Q: What does RPBE give for a single Ru adatom on Co(0001) with 0.25 ML Cr substituted into the top layer (remark: functionals disagree on its spin; the added element's arrangement is assumed)?
A: The adatom–Co bond length (shortest) at the lowest-barrier diffusion transition state is 2.32 Å, the hTS of the easiest hop (zero at the clean surface's outermost atom) is 1.64 Å, the net Bader charge at the saddle point of the lowest-energy hopping path is -0.24 e and the absolute Hirshfeld spin moment of the adatom at the saddle point of the easiest hop is 1.75 Bohr magnetons.